Computed values

crystal, symmetry, case, functional, remark, carbon-13 contact hyperfine coupling [MHz], b(¹³C) (where A∥ = a + 2b) [MHz], spin density integrated over the atom's Voronoi cell [electrons], site-projected net spin of s character (PAW sphere) [electrons], site-projected net spin of p character (PAW sphere) [electrons]
C, Fd-3m, "vacancy of C next to a vacancy of C, charge -1, spin 1/2, about Cs symmetry, nucleus: C with 3 C at 1.50 Å, with the most spin, mean of 2 alike", HSE, may be spin-contaminated, 278, 53.7, 0.512, 0.047, 0.297